When an O atom (bonded to 1 In, 1 Ga and 1 Zn; 2.41 Å from the defect) at an O vacancy with one H 2.2 Å away (charge -1; as H on metal; the missing O was bonded to 4 In; the metals nearest to the vacant site are In at 1.8 Å, In at 2.0 Å, In at 2.4 Å, In at 2.6 Å and In at 3.7 Å) in amorphous oxide with a metal composition of In:Ga:Zn = 3:1:1 is calculated with LAK on r2SCAN geometries (remark: such values missed their lab check; a learned potential made the glass; it may ionize in a larger cell; metals trap two of the electrons, and in HSE06 such forms are almost never as stable as charge +1; the sign means little, as η is near 1), the oxygen-17 quadrupolar coupling C_Q is -4.55 MHz.

We ran RPBE on an O vacancy near the interface of SiO2 on Si0.5Ge0.5(001) strained to Si (0.9 Å into the Si0.5Ge0.5 from interface 1, total charge 0, reaction: among the atoms of Si-Si + NH3, a step that breaks N-H and forms Si-H) (remark: one path at one site in one model; not checked against measurements) and found that its initial-state energy relative to the isolated neutral site and gas-phase NH$_{3}$ is 0.44 eV and its final-state energy on the reaction path, measured from the unreacted neutral site and isolated NH$_{3}$ is 0.34 eV.

We ran HSE06 (relaxed in HSE06) on interstitial H in amorphous In-Sn-Zn oxide (In:Sn:Zn = 4:1:1) (150-atom sample no. 5) (remark: a learned potential made the glass; not checked against measurements; the RPA puts such levels lower in energy) and found that its (+1/-1) CTL below the CBM (minimum-energy site for each charge, hydridic H only at -1) is -1.32 eV and its energy of the conduction band minimum relative to the (+1/-1) transition level, between each charge state's most favourable site is -0.90 eV.

When the Ge-O bond-breaking step in the wet etch of GeF$_{3}$-OSi(OH)$_{3}$ (cluster model of Ge silicate) by aqueous H$_{2}$O$_{2}$ (O-O bond retained) (3 additional explicit water molecules, 1 M etchant, associative pathway, not the lowest path found) is calculated with LC-ωPBE-D3(BJ)/SMD//B3LYP-D4 (remark: this method missed its lab check; rough, as a constrained structure stands in for a saddle), the Gibbs free energy of activation ΔG‡ at 25 °C for the greatest climb from the reactants or any previously reached minimum is 47.6 kJ mol⁻¹.

When O at an interstitial site near the interface between (0001)-oriented 4H-SiC and its Al$_{2}$O$_{3}$ overlayer (0.5 Å into the amorphous Al2O3 from interface 2, the C face, (000-1), of 4H-SiC against Al2O3, bonded to 3 Al at charge 0, bonded to 4 Al at charge -2, Fermi level at the VBM of 4H-SiC, against O2 molecules) is calculated with HSE06 hybrid DFT (remark: one site in one model; includes a wider rearrangement of the stack; the defect moves or rebonds away from this site; not converged with the cell's size; not checked against measurements), the defect formation energy E$_{f}$ for q = 0 is -2.22 eV.

We ran transition-state theory with Eckart tunneling on CCSD(T)//ωB97X-D3(BJ) on the gas-phase proton-transfer reaction Ga(CH$_{3}$)$_{2}$(NH$_{2}$) + NH$_{3}$ → Ga(CH$_{3}$)(NH$_{2}$)$_{2}$ + CH$_{4}$ (remark: the same calculation in ωB97M-V missed its lab check on rates; its basis overbinds saddles with such heavy atoms, so the barrier is probably too low) and found that its log10 k$_{HPL}$ at 100 °C (k in cm³/molecule/s) is -26.0, its log10 k$_{HPL}$ at 200 °C (k in cm³/molecule/s) is -23.5, its log10 k$_{HPL}$ at 300 °C (k in cm³/molecule/s) is -21.6 and its log10 k$_{HPL}$ at 400 °C (k in cm³/molecule/s) is -20.3.

When the gas-phase protolysis Zn(C2H5)2 + H2O2 → Zn(C2H5)(OOH) + C2H6 is calculated with transition-state theory with Eckart tunneling on ωB97M-V//ωB97X-D3(BJ) (remark: this method missed its lab check on rates), the log10 k$_{HPL}$ at 100 °C (k in cm³/molecule/s) is -21.9, the log10 k$_{HPL}$ at 200 °C (k in cm³/molecule/s) is -20.4, the log10 k$_{HPL}$ at 300 °C (k in cm³/molecule/s) is -19.4 and the log10 k$_{HPL}$ at 400 °C (k in cm³/molecule/s) is -18.6.

We ran LAK on r2SCAN geometries on an O atom (bonded to 3 Ga; 2.66 Å from the defect) at an O vacancy holding two H (charge 0; as two H on metals; the missing O was bonded to 3 Ga; nearest metals Ga at 2.1 Å, Ga at 2.3 Å, Ga at 2.9 Å, Zn at 3.0 Å and Ga at 3.2 Å) in amorphous In-Ga-Zn oxide (In:Ga:Zn = 1:4:1) (remark: such values missed their lab check; a learned potential made the glass; includes a lasting rearrangement of the glass) and found that its oxygen-17 quadrupolar coupling C_Q is 5.37 MHz.

We ran r2SCAN+rVV10 on polar orthorhombic ZrO$_{2}$ (No. 29) with 3.12% of the anions replaced by N and 1.56% of the O sites vacant to balance charge ((001)-oriented film under 0% in-plane biaxial strain, Zr$_{32}$O$_{61}$N$_{2}$ cell, homogeneous switching through the tetragonal structure) and found that its V‡ per cation site is 34.04 Å3 and its calculated E$_{g}$ (at the transition state) is 3.77 eV.

We ran HSE06 hybrid DFT on Mn in an interstitial position in cubic BAs (remark: a lower state may be missing; less sure for a partly filled d or f shell; this method missed its lab check) and found that its donor level (0/1+) above E$_{v}$ is 1.03 eV and its donor level (0/1+) below E$_{c}$ is 0.80 eV.

We ran binary-encounter-Bethe (BEB) theory on G0W0 levels//ωB97X-D3(BJ) on gaseous IrOBr (name: bromooxoiridium) (remark: not checked against measurements) and found that its total electron ionization cross section at 10 eV is 0.0385 Å², its total electron ionization cross section at 12 eV is 0.569 Å², its total electron ionization cross section at 15 eV is 2.11 Å², its total electron ionization cross section at 20 eV is 4.77 Å², its total electron ionization cross section at 30 eV is 8.16 Å² and its total electron ionization cross section at 50 eV is 10.8 Å².

We ran PBEsol ΔSCF on r2SCAN+rVV10 geometries on an O atom (bonded to H and C, and to Al of the surface) of intact adsorbed MeOH on clean amorphous Al$_{2}$O$_{3}$ (adsorbed at an areal density of 0.90/nm²) (remark: not checked against measurements; one small patch, and a learned potential made the glass; at best metastable, as a reacted form is lower) and found that its O 1s core-level shift (CLS) with respect to O bonded to H and C in gas-phase MeOH is 1.79 eV.